Calculated properties

The reaction Si3H8(g) + H* → Si2H5* + SiH4(g) (exchange with a surface group; the molecule's Si atom gives one of its own H atoms to the leaving group, and takes the surface's) at a surface Ge atom on Ge(110)-H surface (1.36 nm² surface cell) was studied in ωB97M-V//r2SCAN+rVV10 with a CCSD(T) cluster correction (remark: not checked against measurements), where its adsorption energy before reaction (negative if bound) equals -0.44 eV, its reaction energy (from the separated reactants to the separated products) equals -0.55 eV, its reaction energy (from the separated reactants to the adsorbed products, before desorption) equals -0.78 eV and its desorption energy of the gaseous product equals 0.23 eV.